Simulation summary

Crystal; Symmetry; Case; Theory; Remark; Computed bandgap energy [eV]; experimental value
ordered YOCl₀.₅Br₀.₅; P4mm, No. 99; -; SOGGA; -; 4.5; -
BaMg₂N₂; P-3m1, No. 164; at 12 GPa; MS-B86bl; -; 1.1; -
IrGe₂; P6/mmm, No. 191; -; HSE06 hybrid DFT; -; 0.0; -
TiPd₇; Fm-3m, No. 225; +3% equibiaxial strain in (001); HSE06 hybrid DFT; -; 0.0; -
ordered Ba₀.₅Sr₀.₅Cl₂; P4/mmm, No. 123; m/n superlattice, m = 1, n = 1; PBE0; -; 7.2; -
HfTi₂; P-6m2, No. 187; -; vdW-DF3-opt1; -; 0.0; -
Cs₅HBr₄; C2/m, No. 12; -; r2SCAN meta-GGA; -; 3.5; -
Ti₂Mo₂C₃; C2/m, No. 12; +2.25% equibiaxial strain in (001); HSE06 hybrid DFT; -; 0.0; -
ZrMnZn4; F-43m; -; HSE12s; -; 0.0; -
monoclinic NiWO₄; -; -; B1WC; not the ground state; 3.0; band gap = 2.97 eV (wolframite)
LaTaO₄; I4₁/a, No. 88; +2.4% equibiaxial strain in (001); HSE06 hybrid DFT; -; 6.3; -
ordered Ga₀.₂Al₀.₈As; R3m, No. 160; -; HSE06 hybrid DFT; -; 2.0; -